- intermetallic Rh2MnGa in Fm-3m, no. 225: DFT-r2SCAN bulk modulus 200 GPa
- intermetallic Sc2Pd3Sn in P-3m1, no. 164: DFT-r2SCAN density 8.28 g/cm³, energy above competing phases 10 meV/atom, cohesive energy 4.81 eV/atom, states at Fermi level 0.49 per eV per atom
- PdGeSb in Pbca, no. 61: r2SCAN+rVV10 volume 20 Å³ per atom
- TlCu11Nb4Te16 in I-42m: HSEsol calculated band gap with spin-orbit coupling 1.05 eV, density 6.18 g/cm³, energy above competing phases 60 meV/atom
- yttrium copper sulfide YCu3S3 in R-3, no. 148: DFT-r2SCAN magnetic moment 0.0 μB per atom
- cadmium vanadium oxide Cd2V2O7 in C2/m, no. 12: DFT-HSE06 least vertical distance from the electrons' band to the next, near its edge, in HSE06, up to 5 eV 0.37 eV
- copper cadmium indium sulfide CuCd2InS4 in I-42m, no. 121, V_Cu^{0} defect: DFT-r2SCAN change of the net moment by a vacancy 0.00 μB
- zirconium titanium arsenide ZrTi3As2 in I4mm, no. 107: DFT-r2SCAN bulk modulus 143 GPa
- Fe3Ga4Si in P-1: DFT-r2SCAN magnetic moment 0.0 μB per atom
- Zr4O5N2 in I4cm, no. 108: r2SCAN+rVV10 volume 12 Å³ per atom
- zinc hafnium oxide ZnHfO3 in R3c, no. 161: DFT-HSE06 volume 12 Å³ per atom
- intermetallic Dy2Ir2Be in C2/c, no. 15: DFT-r2SCAN shear modulus 39 GPa, Young's modulus 107 GPa